r²SCAN run on intermetallic TiVMn3Sn (space group P3m1, No. 156) finished: maximum on-site magnetic moment = 3.28 μ_B, saturation magnetic polarisation Js = 0.69 T, absolute spin polarisation at the Fermi level = 25 %
r²SCAN+rVV10 run on copper iron tungsten sulfide Cu2Fe2WS5 (space group P1, No. 1) finished: maximum on-site magnetic moment = 3.22 μ_B, saturation magnetic polarisation Js = 0.00 T, absolute spin polarisation at the Fermi level = 0.00 %, E(lowest non-FM order) − E(FM) = -108 meV per magnetic atom
r²SCAN+U run on CuCrTiO4 (space group Cm) (remark: the magnetic order is undecided) finished: maximum on-site magnetic moment = 2.43 μ_B, saturation magnetic polarisation Js = 0.00 T, E(lowest non-FM order) − E(FM) = -19 meV per magnetic atom
r²SCAN run on hafnium niobium oxide HfNbO4 (space group I41md, No. 109) finished: maximum on-site magnetic moment = 0.46 μ_B, saturation magnetic polarisation Js = 0.00 T